Q: What does r2SCAN give for chalcopyrite As$_{2}$CdSi?
A: The bulk modulus is 69 GPa.

Q: What does PBEsol give for RuRh2Zn (Cmmm)?
A: The density of states within about 0.2 eV of the Fermi level is 1.051 states/eV per atom, the mean Fermi velocity is 3.709 10⁵ m/s, the shear modulus (Hill average) is 106.1 GPa, the Young's modulus (Hill average) is 279.6 GPa, the Poisson's ratio (Hill average) is 0.318 and the longitudinal speed of sound in a polycrystal is 5.869 km/s.

Task: estimate the HSE06 result for F$_{6}$NiSn (R$\bar{3}$) (at 5 GPa).
Answer: computed band gap 5.40 eV

Task: estimate the PET-OMAD-S (machine-learned potential) result for MgY3N (Pm-3m) (+1.5% biaxial strain in the (001) plane).
Answer: volume 22.7 Å³/atom

Q: What does r2SCAN give for InGa4P3Sb2 (R3m) (+3% biaxial strain in the (0001) plane, other dimensions held)?
A: The lowest optical phonon at the zone centre (negative if imaginary) is 40.39 cm⁻¹.

Task: estimate the r2SCAN result for GaIn$_{2}$Pd$_{3}$Rh$_{3}$Zn$_{3}$ (Cmm2) (remark: doubtful: the cell and its end members may not have kept one structure).
Answer: energy of mixing from RhPdZnGa and RhPdZnIn in the P4mm structure 17.89 meV/atom

Task: estimate the HSE06 result for CdNa$_{2}$Te$_{4}$Th (P2/m).
Answer: computed band gap 1.53 eV

Q: What does r2SCAN-L give for CdCsNaS$_{2}$ (I$\bar{4}$m2)?
A: The formation energy is -1.14 eV/atom.

Task: estimate the r2SCAN result for MgSe$_{6}$Zn$_{5}$ (Cm).
Answer: volume 23.3 Å³/atom

Task: estimate the AM05+U result for F$_{6}$InMgTlZn (F$\bar{4}$3m) (remark: doubtful).
Answer: hole mass (harmonic mean over directions) 1.165 m_e

Task: estimate the r2SCAN0 result for PtSe$_{6}$SnTi (P312) (at 6 GPa).
Answer: computed band gap 1.00 eV

Q: What does PET-OMAD-S+D3(BJ) (machine-learned potential) give for Ga$_{3}$InN$_{4}$ (Amm2)?
A: The formation energy is -0.47 eV/atom.

Task: estimate the PBEsol+DMFT result for Pt$_{2}$V (I4/mmm).
Answer: largest lasting moment of a d shell in the paramagnet 0.393 μB, largest instantaneous moment of a d shell 1.849 μB and mass enhancement of the quasiparticles 1.321

Task: estimate the PET-OMat-S (machine-learned potential) result for Cd5Hg2S6Se (Imm2) (-2% uniaxial strain along [100]).
Answer: lowest optical phonon at the zone centre (negative if imaginary) 21.35 cm⁻¹

Q: What does r2SCAN+SOC give for Cd$_{7}$Sn (Fm$\bar{3}$m)?
A: The formation energy is 0.06 eV/atom.

Task: estimate the optB88-vdW result for GeInPd$_{5}$ (P4/mmm).
Answer: formation energy -0.46 eV/atom

Task: estimate the HSE06 result for Mn$_{4}$Pd$_{3}$Pt (I4/mmm) (-3.6% uniaxial strain along [100]).
Answer: magnetic moment 0.00 μB/atom

Task: estimate the HSE06 result for AuIrO2 (P63/mmc).
Answer: density 13.40 g/cm³, mean distance to the nearest neighbour 2.057 Å, lattice constant a 3.171 Å and mean distance from the Ir site to its 6 nearest neighbours 2.057 Å

Task: estimate the r2SCAN result for Pt$_{2}$YZn$_{3}$ (Imm2).
Answer: density 11.19 g/cm³, mean distance to the nearest neighbour 2.664 Å, lattice constant a 5.060 Å, lattice constant b 5.513 Å, lattice constant c 7.184 Å and mean distance from the Zn site to its first shell of neighbours 2.870 Å

Q: What does PBEsol give for AlAsP$_{3}$Sb$_{3}$ (Amm2)?
A: The formation energy is 0.00 eV/atom.

Task: estimate the HISS result for CoCrCu$_{2}$O$_{4}$ (C2/m) (-2.4% biaxial strain in the (001) plane).
Answer: magnetic moment 0.00 μB/atom

Task: estimate the TM result for BiCa$_{2}$Sb$_{2}$ (Immm) (remark: doubtful: it includes the strain energy of another functional's geometry).
Answer: formation energy -0.75 eV/atom

Q: What does r2SCAN give for BaIn$_{4}$Sr$_{3}$Zn$_{4}$ (Pm)?
A: The formation energy is -0.43 eV/atom.

Q: What does r2SCAN give for PbSn$_{4}$Te$_{5}$ (C2/m)?
A: The mean distance from the Te site to its 6 nearest neighbours is 3.203 Å.

Task: estimate the r2SCAN result for GeO$_{8}$Sc$_{4}$ (C2/m).
Answer: electron effective mass 0.95 m_e

Q: What does PET-OMat-S (machine-learned potential) give for Ge$_{4}$S$_{2}$SeTe (C2/m)?
A: The shear modulus (Hill average) is 31.37 GPa, the Young's modulus (Hill average) is 79.89 GPa, the Poisson's ratio (Hill average) is 0.274, the longitudinal speed of sound in a polycrystal is 4.408 km/s, the transverse speed of sound in a polycrystal is 2.461 km/s and the elastic Debye temperature is 289.0 K.

Q: What does PET-OMat-S (machine-learned potential) give for Pb$_{3}$Se$_{4}$Zn (P4/mmm)?
A: The bulk modulus is 45 GPa.

Task: estimate the HSE06 result for As$_{2}$BaCa (P$\bar{6}$m2).
Answer: computed smallest direct gap 1.095 eV

Task: estimate the r2SCAN result for N$_{3}$V$_{2}$Zr (R32).
Answer: density 6.729 g/cm³, mean distance to the nearest neighbour 2.089 Å, lattice constant a 5.024 Å, lattice constant c 15.92 Å and mean distance from the V site to its 6 nearest neighbours 2.100 Å

Task: estimate the SG4 result for AlGa$_{4}$InP$_{6}$ (P3m1).
Answer: computed band gap 1.20 eV

Task: estimate the PET-OMat-S (machine-learned potential) result for InLiP (P$\bar{3}$m1).
Answer: lowest optical phonon at the zone centre (negative if imaginary) 55.73 cm⁻¹

Task: estimate the PET-MAD-S 1.6 (machine-learned potential) result for KTl2InBr4 (P2/m).
Answer: bulk modulus 18 GPa